Computed values

According to r2SCAN+D3(BJ), V2MgBr6 in C2/m (remark: not the ground state) has a lowest zone-center optical phonon frequency (negative if imaginary) of 60.04 cm^-1.

At the PET-OMat-S (machine-learned potential) level, BeMgCd2S2Se2 in Pm shows a shear modulus (VRH average) of 19.33 GPa, an isotropic Young's modulus in the Voigt–Reuss–Hill (VRH) scheme of 51.75 GPa, a highest Γ-point phonon frequency of the simulation cell of 515.0 cm^-1, a ΔE_mix vs. Pmn21 CdBeSSe and Pmn21 CdMgSSe of 17.20 meV per atom, a Poisson's ratio νH in the Hill approximation of 0.339 and a longitudinal sound velocity vl (polycrystalline) of 4.356 km s⁻¹.

At the GGA-PBEsol level, MoRbSO6 in P312 (remark: doubtful) shows a volume of 14.6 Å3/atom.

According to r²SCAN, SrBaTe2 in R-3m has a volume of 40.8 Å3/atom.

According to r2SCAN+rVV10, ZrSr6O8 in Fm-3m (under an applied pressure of 4 GPa) has a computed lowest direct bandgap of 4.354 eV.

At the DFT-LDA level, AlInB2P4 in Pmm2 (under an applied pressure of 2.5 GPa) (remark: without LO-TO splitting) shows a maximum zone-center phonon frequency (no LO-TO splitting) of 673 cm^-1.

At the r²SCAN level, Al2Hf3B4 in R32 (+1.6% strain along [1-100], no Poisson relaxation) shows a lowest zone-center optical phonon frequency (negative if imaginary) of 111.5 cm^-1.

According to GGA-PBEsol, MnCr3Hf2 in R-3m (+2.4% [11-20] uniaxial strain) (remark: without LO-TO splitting) has a maximum zone-center phonon frequency (no LO-TO splitting) of 356 cm^-1.

At the HSE level, Ir6SiGe in I-42m (+2.25% strain along [001], no Poisson relaxation) shows a computed band gap of 0.00 eV.

According to vdW-DF3-opt1, BiSb3Se4Te2 in Pm (remark: doubtful: the gap is so narrow that the bands may be inverted) has a directional harmonic mean hole mass ⟨1/mh*⟩⁻¹ of 0.114 m₀.

According to GGA-PBEsol, ZnNb4SiC2 in P-6m2 (in the unit cell of Nb4ZnAlC2) has a phonon-limited basal-plane resistivity at 300 K of 54.36 μΩ·cm, a c-axis ρe-ph at 300 K of 181.1 μΩ·cm, an electron-phonon coupling constant λ of 1.572 and a 300 K electron mean free path of 2.451 nm.

According to r²SCAN, Sr2OI2 in Ibam has a static dielectric constant of 10.1.